Simulation summary

Crystal, Space group, Case, Theory, Remark, Energy relative to the Pm order [meV/atom]
monoclinic Pb2SeTe, P2/m, "ordered, space group P4/mmm", LDA, doubtful: it includes the strain energy of another functional's geometry, 23.98